Q: What does r2SCAN give for Bi$_{2}$O$_{6}$ScY (R3, #146)?
A: The electron Fröhlich coupling constant is 2.18, the E$_{b}$ (electron polaron) is 134 meV, the electron polaron effective mass is 1.2 m_e, the hole Fröhlich coupling constant is 5.20, the binding energy of the hole polaron is 335 meV and the average LO phonon energy is 60 meV.

Q: What does HSE06 with spin–orbit coupling give for As$_{3}$SbSe$_{6}$ (P2$_{1}$/m, #11)?
A: The intrinsic S at 600 K is -397 μV/K and the intrinsic S at 900 K is -292 μV/K.

Task: estimate the r2SCAN+rVV10 result for Cd$_{2}$SeTe (R3m, #160) (T = 300 K).
Answer: single-grain lattice thermal conductivity κ$_{l}$ (a axis, 100 nm grain) 2.1 W/mK, lattice thermal conductivity κ$_{L}$ of an individual 100 nm crystallite along the b axis 2.1 W/mK and lattice thermal conductivity along the c axis within a single 100 nm grain 1.7 W/mK

Task: estimate the r2SCAN result for As$_{2}$SrZn$_{2}$ (P$\bar{3}$m1, #164).
Answer: r²SCAN-calculated energy gap at 300 K 0.63 eV